Task: estimate the r²SCAN+rVV10//rev-vdW-DF2 result for F-precovered Rh(111) (9.9 F per nm²) with adsorbed C₂H₅ (1.01 nm² cell) (remark: the same calculation in rev-vdW-DF2 missed its lab check on clean surfaces; the slab's lower magnetic state isn't used).
Answer: formation energy ΔEf with respect to gaseous CH₄ and H₂ 0.85 eV and E_ads − E_ads(clean surface), positive if weaker -0.10 eV

Task: estimate the HISS result for Si_Al near the a-Al₂O₃/a-SiO₂ interface (1.7 Å into the amorphous Al2O3 from interface 2, at a site bonded to 4 O, Fermi level at the VBM of amorphous Al2O3, against Si and fcc Al) (remark: one site in one model; a hybrid's energy for a metal is a doubtful reference; not checked against measurements).
Answer: formation energy, charge state 0 3.36 eV

Q: What does optB88-vdW//rev-vdW-DF2 give for OH adsorbed on Mo(321) precovered with 1.8 acac per nm² (1.67 nm² cell, acac: acetylacetonate) (remark: the same calculation in rev-vdW-DF2 missed its lab check on clean surfaces; the layer has a lower arrangement that the search missed)?
A: The formation energy ΔEf with respect to gaseous H₂O and H₂ is -1.85 eV.

Q: What does RPBE//rev-vdW-DF2 give for H_ad on the Si-terminated TaSi₂(10-12) slab already bearing 7.9 CH₃O adsorbates per nm² (1.53 nm² cell) (remark: the same calculation in rev-vdW-DF2 missed its lab check on clean surfaces; the surface itself rearranges; the layer rearranges into a lower form than its reference; the layer has a lower arrangement that the search missed; the search may have missed a lower arrangement of the layer; may include a further rebuilding of the surface)?
A: The energy of formation from H₂(g) is -0.19 eV and the E_ads − E_ads(clean surface), positive if weaker is 0.03 eV.

Task: estimate the r²SCAN result for O_i near the Al₂O₃/4H-SiC(0001) interface (5.2 Å into the amorphous Al2O3 from interface 2, the C face, (000-1), of 4H-SiC against Al2O3, bonded to 2 Al at charge 0, bonded to 3 Al at charge -2, Fermi level at the VBM of 4H-SiC, against O2 molecules) (remark: one site in one model; its depth differs with its charge; not checked against measurements).
Answer: formation energy, charge state -2 -0.02 eV

Task: estimate the optB88-vdW//rev-vdW-DF2 result for Ru(CH3NC(CH3)NCH2)(Me-amd) adsorbed on Al/Ru-terminated RuAl(110) (Me-amd: N,N'-dimethylacetamidinate) (remark: the same calculation in rev-vdW-DF2 missed its lab check).
Answer: E_f (vs. Ru(s), CH₄(g), NH₃(g), H₂(g)) 6.64 eV

Task: estimate the r²SCAN+rVV10//rev-vdW-DF2 result for atomic H adsorbed on Al/Rh-terminated RhAl(110) precovered with 7.9 P per nm² (1.01 nm² cell) (remark: the same calculation in rev-vdW-DF2 missed its lab check on clean surfaces; the surface itself rearranges; the layer rearranges into a lower form than its reference; the search may have missed a lower arrangement of the layer).
Answer: energy of formation from H₂(g) -0.08 eV and E_ads − E_ads(clean surface), positive if weaker 0.53 eV

Task: estimate the optB88-vdW//rev-vdW-DF2 result for atomic C adsorbed on Al/Cu-terminated θ-CuAl2(101) (remark: the same calculation in rev-vdW-DF2 missed its lab check; the surface itself rearranges).
Answer: formation energy ΔEf with respect to gaseous CH₄ and H₂ 2.11 eV

Q: What does RPBE//rev-vdW-DF2 give for CH₃CCHCCH₂* on Al-terminated Ni₂Al₃(10-11) (remark: the same calculation in rev-vdW-DF2 missed its lab check)?
A: The formation energy ΔEf with respect to gaseous CH₄ and H₂ is 5.62 eV.

Q: What does optB88-vdW//rev-vdW-DF2 give for F-precovered Ir(211) (12.8 F per nm²) with adsorbed NH₂NH (1.09 nm² cell) (remark: the same calculation in rev-vdW-DF2 missed its lab check on clean surfaces)?
A: The formation energy ΔEf with respect to gaseous NH₃ and H₂ is -0.48 eV and the E_ads − E_ads(clean surface), positive if weaker is -0.58 eV.

Q: What does HSE06 (relaxed in HSE06) give for O interstitial in amorphous In-Ga-O (In:Ga = 1:1) (at a site where it rests at charge 0 as a peroxide ion, with O bonded to In at 2.26 Å, In at 2.31 Å, In at 2.41 Å, and O bonded to In at 2.16 Å, In at 2.30 Å, Fermi level at the conduction band minimum, against ½O2) (remark: a learned potential made the glass; not checked against measurements, and a related check on crystals missed; one site in one model; a lower form of another sort isn't counted)?
A: The formation energy of the defect in the -1 charge state is 0.39 eV.

Task: estimate the HISS result for fluorine incorporated in place of oxygen in an amorphous oxide of In, Ga and Zn in the atomic ratio 1:4:1 (at an O site originally bonded to Ga at 1.87 Å, Ga at 2.10 Å, In at 2.18 Å, Fermi level at the conduction band minimum, against ½F2 and ½O2) (remark: a learned potential made the glass; not checked against measurements; one site in one model).
Answer: formation energy of the defect in the +1 charge state -1.49 eV

Task: estimate the RPBE//rev-vdW-DF2 result for the H adatom on Si-terminated tetragonal WSi₂(112) at an initial O coverage of 14.5 nm⁻² (1.24 nm² cell) (remark: the same calculation in rev-vdW-DF2 missed its lab check on clean surfaces; the surface itself rearranges; the layer rearranges into a lower form than its reference; may include a further rebuilding of the surface).
Answer: energy of formation from H₂(g) -0.37 eV and E_ads − E_ads(clean surface), positive if weaker 0.16 eV

Q: What does r²SCAN+rVV10//rev-vdW-DF2 give for Mo(CO)₄(ads) on the mixed Mo–Si termination of tetragonal MoSi₂(110) (remark: the same calculation in rev-vdW-DF2 missed its lab check; a ligand is bound by another atom than usual)?
A: The E_f (vs. Mo(s), CH₄(g), H₂O(g), H₂(g)) is 5.94 eV.

Q: What does r²SCAN give for amorphous indium gallium oxide (3:1 In:Ga) with one O replaced by F (at an O site originally bonded to Ga at 1.85 Å, In at 2.17 Å, In at 2.31 Å, In at 2.32 Å, Fermi level at the conduction band minimum, against ½F2 and ½O2) (remark: a learned potential made the glass; not checked against measurements; one site in one model)?
A: The formation energy of the defect in the +1 charge state is -0.93 eV.

Task: estimate the HISS result for interstitial O near the interface of amorphous Al2O3 on amorphous InGaZnO4 (1.5 Å into the amorphous InGaZnO4 from interface 2, bonded to 1 Al + 1 O at charge 0, bonded to 1 Al + 2 In at charge -2, Fermi level at the VBM of amorphous InGaZnO4, against O2 molecules) (remark: one site in one model; includes a wider rearrangement of the stack; not converged with the cell's size; not checked against measurements).
Answer: formation energy, charge state -2 5.08 eV

Q: What does HSE06 give for gallium vacancy in the vicinity of the interface between a pseudomorphic Al₀.₅Ga₀.₅N layer and GaN(0001) (1.6 Å into the Al0.5Ga0.5N from interface 1, the Ga face, (0001), of GaN against Al0.5Ga0.5N, at a site bonded to 4 N, Fermi level at the VBM of GaN, against α-Ga) (remark: one site in one model; the defect moves or rebonds away from this site; a hybrid's energy for a metal is a doubtful reference; not checked against measurements)?
A: The formation energy, charge state +3 is 5.59 eV and the formation energy, charge state +2 is 6.53 eV.

Q: What does rev-vdW-DF2 give for Al(Me-amd) adsorbed on Al/Cu-terminated η2-CuAl(001) (axes b < c < a) (Me-amd: N,N'-dimethylacetamidinate) (remark: this method missed its lab check)?
A: The E_f (vs. Al(s), CH₄(g), NH₃(g), H₂(g)) is 2.65 eV.

Task: estimate the optB88-vdW//rev-vdW-DF2 result for Ta(NH3)Cp(CO)4 adsorbed on N-terminated ε-TaN(10-11) (remark: the same calculation in rev-vdW-DF2 missed its lab check).
Answer: ΔEf (vs. Ta(s), CH₄(g), H₂O(g), NH₃(g), H₂(g)) 8.07 eV

Task: estimate the r²SCAN+rVV10//rev-vdW-DF2 result for COOH adsorbed on Ru(10-15) precovered with 1.2 dmbd per nm² (1.69 nm² cell, dmbd: 2,3-dimethylbutadiene) (remark: the same calculation in rev-vdW-DF2 missed its lab check on clean surfaces).
Answer: energy of formation from H₂O(g), CH₄(g) and H₂(g) 0.79 eV

Task: estimate the optB88-vdW//rev-vdW-DF2 result for Cp adsorbed on Ni/Si-terminated NiSi(111) precovered with 10.4 O per nm² (1.16 nm² cell) (remark: the same calculation in rev-vdW-DF2 missed its lab check on clean surfaces; the layer has a lower arrangement that the search missed; the search may have missed a lower arrangement of the layer; may include a further rebuilding of the surface).
Answer: formation energy ΔEf with respect to gaseous CH₄ and H₂ 5.43 eV and E_ads − E_ads(clean surface), positive if weaker 1.11 eV

Task: estimate the HSE06 result for H interstitial near the Ge(111) interface with GeO₂ (2.9 Å into the Ge from interface 1, bonded to 1 Ge at charge +1, bonded to 1 Ge at charge -1, Fermi level at the VBM of Ge, against H2 molecules) (remark: one site in one model; not checked against measurements).
Answer: formation energy, charge state 0 1.19 eV and formation energy, charge state -1 1.52 eV

Task: estimate the HISS result for amorphous gallium zinc oxide (5:1 Ga:Zn) with one O replaced by F (at an O site originally bonded to Ga at 1.83 Å, Ga at 1.84 Å, Ga at 1.92 Å, Fermi level at the conduction band minimum, against ½F2 and ½O2) (remark: a learned potential made the glass; not checked against measurements; one site in one model; includes a lasting rearrangement of the glass).
Answer: formation energy of the defect in the +1 charge state 1.30 eV

Task: estimate the r²SCAN result for In_Hf near the a-HfO₂/a-In₃GaZn₂O₈ interface (5.6 Å into the amorphous HfO2 from interface 2, at a site bonded to 6 O, Fermi level at the VBM of amorphous In3GaZn2O8, against tetragonal In and hcp Hf) (remark: one site in one model; not checked against measurements).
Answer: formation energy, charge state +1 6.96 eV, formation energy, charge state 0 7.42 eV and formation energy, charge state -1 7.77 eV

Q: What does r²SCAN+rVV10//rev-vdW-DF2 give for CH₃C(CH)OH* on Al-terminated NiAl(100) (remark: the same calculation in rev-vdW-DF2 missed its lab check; some starts fell apart, so it may be short-lived)?
A: The energy of formation from CH₄(g), H₂O(g) and H₂(g) is 2.25 eV.

Task: estimate the HSE06 (relaxed in HSE06) result for hydrogen-occupied oxygen vacancy (one H) in amorphous SnO₂ (mean over sites, Fermi level at the conduction band minimum, against ½O2 and ½H2) (remark: a learned potential made the glass; not checked against measurements; some of its traps are shallow in r2SCAN, and may ionise in a larger cell; at some sites another trap is over 1 eV lower).
Answer: formation energy of the defect in the -1 charge state 4.16 eV

Q: What does r²SCAN give for V_O near the SiO₂/polar-face 4H-SiC interface (model 3) (0.8 Å into the amorphous SiO2 from interface 1, the Si face, (0001), of 4H-SiC against SiO2, at a site bonded to 2 Si, Fermi level at the VBM of 4H-SiC, against O2 molecules) (remark: one site in one model; not checked against measurements)?
A: The formation energy, charge state +2 is 5.84 eV, the formation energy, charge state +1 is 6.00 eV and the formation energy, charge state 0 is 4.61 eV.

Task: estimate the r²SCAN+rVV10//rev-vdW-DF2 result for Al(CH₃)₂/Al-terminated Al₃Ti(110) with an Cl precoverage of 10.0 nm⁻² (1.4 nm² cell) (remark: the same calculation in rev-vdW-DF2 missed its lab check on clean surfaces; the surface itself rearranges; the layer rearranges into a lower form than its reference; an adsorbed state may be short-lived; may include a further rebuilding of the surface).
Answer: ΔEf (vs. Al(s), CH₄(g), H₂(g)) 0.45 eV

Q: What does r²SCAN+rVV10//rev-vdW-DF2 give for C_ad on the Si-terminated Mo₃Si(110) slab already bearing 3.0 CO adsorbates per nm² (1.35 nm² cell) (remark: the same calculation in rev-vdW-DF2 missed its lab check on clean surfaces)?
A: The formation energy ΔEf with respect to gaseous CH₄ and H₂ is 2.63 eV and the E_ads − E_ads(clean surface), positive if weaker is -0.05 eV.

Q: What does HISS give for Ga_As point defect close to the Al₂O₃/GaAs(001) interface, As-terminated on the GaAs side (6.5 Å into the GaAs from interface 2, the lower As-terminated (001) face of GaAs against Al2O3, at a site bonded to 4 Ga, Fermi level at the VBM of GaAs, against α-Ga and grey As) (remark: one site in one model; not converged with the cell's size; a hybrid's energy for a metal is a doubtful reference; not checked against measurements)?
A: The formation energy, charge state +1 is 2.60 eV and the formation energy, charge state 0 is 2.68 eV.

Task: estimate the HISS result for an interstitial H atom near the interface of Al₂O₃ with Al₀.₂₅Ga₀.₇₅N(0001) (4.8 Å into the amorphous Al2O3 from interface 1, the Ga face, (0001), of Al0.25Ga0.75N against Al2O3, bonded to 1 O at charge +1, bonded to 1 Al at charge -1, Fermi level at the VBM of Al0.25Ga0.75N, against H2 molecules) (remark: one site in one model; not checked against measurements).
Answer: formation energy, charge state +1 -3.24 eV and formation energy, charge state -1 4.21 eV

Q: What does HSE06 give for an O vacancy near the interface of Hf0.5Zr0.5O2/SiO2 on Si(001) (0.1 Å into the amorphous Hf0.5Zr0.5O2 from interface 2, the first interface of SiO2 with Hf0.5Zr0.5O2, at a site bonded to 1 Si + 2 Zr, Fermi level at the VBM of Si, against O2 molecules) (remark: one site in one model; the defect moves or rebonds away from this site; includes a wider rearrangement of the stack; a lower state of another sort isn't counted; a lower structure may be missing; not checked against measurements)?
A: The formation energy, charge state +2 is 3.93 eV.